Simulation summary

With PET-MAD-S 1.6 (machine-learned potential), we obtain for BaCu2Sn2 (space group C2/m) a volume per atom of 24.6 Å3/atom.
Calculations on NiCoIr₂Ge₈ (space group I4/mmm) with PET-OMat-S (machine-learned potential) yield a shear modulus (VRH average) of 28.41 GPa, an E_Hill of 79.39 GPa, a highest zone-center phonon frequency of the computed cell of 244.5 cm-1, a ΔH_mix relative to IrCoGe₄ (P4/mmm) and IrNiGe₄ (P4/mmm) of -2.195 meV per atom, a ν_VRH of 0.397 and a longitudinal sound velocity v_l (polycrystalline) of 4.294 km s⁻¹.
With hybrid DFT (HSE06), we obtain for BaSi₂ (space group P6/mmm) (under biaxial strain of -3% in the (112̄0) plane, other dimensions fixed) a lowest ω_opt(Γ) (< 0 if imaginary) of -105.5 cm-1.
Calculations on SnZrBa₂O₆ (space group Fm3̄m) with hybrid DFT (HSE06) yield a density of 6.725 g cm⁻³, an average distance from each atom to its closest neighbor of 2.243 angstrom, a cell parameter a of 8.308 angstrom, an average nearest-neighbor distance around Sn (CN = 6) of 2.067 angstrom and an average nearest-neighbor distance around Zr (CN = 6) of 2.087 angstrom.
With DFT (r2SCAN), we obtain for Cd2SnSiP4 (space group I-4) (+2.4% biaxial strain in the (110) plane, other dimensions held) a lowest ω_opt(Γ) (< 0 if imaginary) of 65.33 cm-1.
Calculations on NiIr₂CoSi₂ (space group I4̄) with PET-OMat-S (machine-learned potential) yield a K_0 of 202 GPa.
Calculations on Ba₂N (space group P4/nmm) with optPBE-vdW (remark: doubtful) yield an average DOS within approximately ±0.2 eV of the Fermi level of 0.575 states/eV per atom.
Calculations on Zr₄B₂SbS (space group P6̄m2) with DFT (r2SCAN) yield a calculated bandgap of 0.00 eV.
Calculations on SbScO₃ (space group R3m) with DFT (r2SCAN) yield a shear modulus (VRH average) of 36.53 GPa, an E_Hill of 96.29 GPa, a highest zone-center phonon frequency of the computed cell of 735.2 cm-1, a ν_VRH of 0.318, a longitudinal sound velocity v_l (polycrystalline) of 5.339 km s⁻¹ and a transverse sound velocity v_t of the polycrystalline aggregate of 2.759 km s⁻¹.
With SCAN, we obtain for TiGeO₄ (space group Pmc2₁) (remark: doubtful: it includes the strain energy of another functional's geometry) a formation energy per atom of -2.53 eV/atom.
With SevenNet-l3i5 (machine-learned potential), we obtain for ordered Mg₀.₆Zn₀.₄S₀.₈Te₀.₂ (space group P1) a volume per atom of 23.7 Å3/atom.
With DFT (PBEsol), we obtain for InKCs₂Cl₄ (space group P2/m) a volume per atom of 35.5 Å3/atom.
Calculations on CuNiSr₂Sb₂ (space group P6̄m2) (biaxial ε_∥ = +2.4%, (0001) plane) with DFT-LDA yield an average DOS within approximately ±0.2 eV of the Fermi level of 0.703 states/eV per atom, an energy relative to the unstrained structure of 13.53 meV per atom and a mean biaxial stress (tension positive) of 3.723 GPa.
With rev-vdW-DF2, we obtain for Cd5SeTe4 (space group R3m) (remark: doubtful: it includes the strain energy of another functional's geometry) a formation energy per atom of -0.41 eV/atom.
Calculations on Mg6TiO8 (space group Fm-3m) (-1.5% uniaxial strain along [001]) with DFT-LDA yield a lowest ω_opt(Γ) (< 0 if imaginary) of 195.9 cm-1.
Calculations on Zn2ZrN2 (space group P-3m1) with r2SCAN+SOC yield a volume per atom of 12.6 Å3/atom.
Calculations on ordered Mg₀.₂₅Zn₀.₇₅S₀.₇₅Se₀.₂₅ (space group Amm2) with DFT (r2SCAN) yield a one-third of the trace of the high-frequency dielectric tensor of 5.199 and a zero-frequency electronic refractive index (directional average) of 2.280.
Calculations on GaNiIr₂ (space group P4/mmm) with hybrid DFT (HSE06) yield a θ_D from elastic constants of 354.6 K.
Calculations on ordered Mg₀.₅Zn₀.₅O (space group R3m) with DFT (PBEsol) yield a conduction-band effective mass of 0.24 m_e.
Calculations on AlPO₄ (space group P2₁) with DFT (r2SCAN) yield a calculated bandgap of 6.29 eV. In the lab, AlPO4 (phase not stated) shows an optical gap of 8.1 eV.
Calculations on Tl₄SbBi₃ (space group P4̄3m) with hybrid DFT (HSE06) yield a formation energy per atom of 0.14 eV/atom.
With DFT-LDA, we obtain for ordered Cd₀.₂₅Hg₀.₂₅Zn₀.₅Te (space group I4̄) a volume per atom of 30.3 Å3/atom.
With SevenNet-l3i5 (machine-learned potential), we obtain for PdHfHg (space group P4/nmm) a lowest ω_opt(Γ) (< 0 if imaginary) of 43.69 cm-1.
With hybrid DFT (HSE06), we obtain for ScGaAl2N4 (space group Cmmm) (+1.5% uniaxial strain along [100]) a cell parameter a of 6.028 angstrom, a cell length b of 8.327 angstrom, a unit-cell edge length c of 2.999 angstrom, a density of 4.957 g cm⁻³, an average distance from each atom to its closest neighbor of 2.069 angstrom and a shortest Al–X distance (X in the first shell) of 2.082 angstrom.